Calculated properties

With DFT (PBEsol), we obtain for Au3Ag (space group Pmm2) (remark: without LO-TO splitting) a top optical phonon of 160 cm⁻¹.
Calculations on AlHfSe (space group P4/nmm) with HSEsol+SOC yield a volume of 18.8 Å³ per atom.
Calculations on ordered Cd0.5Hg0.5Se0.5Te0.5 (space group P3m1) with hybrid DFT (HSE06) yield a calculated smallest direct gap of 0.216 eV.
With DFT (LDA), we obtain for BiInO3 (space group R-3) (under 2 GPa) a calculated smallest direct gap of 1.721 eV.